Calculated properties

| Crystal | System | Functional | Remark | Result |
|---|---|---|---|---|
| α-cristobalite SiO2(101) with 4.9 single silanols per nm² | etch step (*O)3SiF + HCl(g) + NH3(g) → (*O)2SiClF + *OH + NH3(g) (HCl breaking the Si-O back bond, with NH3 as the proton's relay), 1.63 nm² cell | HSE06-D3(BJ)//r²SCAN+rVV10 with a CCSD(T) cluster correction | not checked against measurements; a proton is already shared or passed in the adsorbed state | energy change on co-adsorbing the two unreacted molecules (negative means bound) -1.82 eV |
| β-Si<sub>3</sub>N<sub>4</sub>(0001) surface with 6.0 NH<sub>2</sub> groups and 6.0 NH groups per nm² | etch step (*N)2Si(OH)2 + H2O(g) + H2O(g) → (*N)Si(OH)3 + *NH + H2O(g) (H2O breaking the Si-N back bond, with a second H2O as the proton's relay; once the site has reacted with 1 H2O; the site also has a dative bond to *NH2), 1.50 nm² surface cell | HSE06-D3(BJ)//r²SCAN+rVV10 with a ωB97M-V cluster correction | not checked against measurements | energy change on co-adsorbing the two unreacted molecules (negative means bound) -1.10 eV |
| GaN(10-10) passivated with one NH<sub>2</sub> group per top-layer Ga and one H atom per top-layer N | reaction N-GaMe2* + NH3 + NH3 → N-GaMe(NH2)* + CH4 + NH3 (co-reactant's ligand exchange; following N-H* + GaMe3 → N-GaMe2* + CH4; the grafted Ga is bonded to one N and one NH2 of the surface), 0.99 nm² supercell | RPBE//r²SCAN+rVV10 | not checked against measurements | energy of co-adsorbing both molecules before reaction, negative if bound -0.10 eV; reaction energy from separated reactants to separated products -0.58 eV; energy of reaction ΔE<sub>r</sub> at the most favourable site studied (reactants and products both separated) -0.70 eV; pre-desorption reaction energy E<sub>rxn</sub> (vs. separated reactants) -0.61 eV; desorption energy of both gaseous products 0.03 eV |
| Ge(110), with one H on each top Ge atom | etch step (*Ge)(*GeH)2Ge(OH) + H2O(g) + NH3(g) → (*Ge)(*GeH)Ge(OH)2 + *GeH2 + NH3(g) (H2O breaking the Ge-Ge chain bond, with NH3 as the proton's relay), 1.36 nm² cell | r²SCAN+rVV10 | not checked against measurements | energy change on co-adsorbing the two unreacted molecules (negative means bound) -0.89 eV; reaction energy from separated reactants to separated products 0.88 eV; energy change on forming the adsorbed products from the separated reactants 0.67 eV; desorption energy of the gas-phase product 0.21 eV |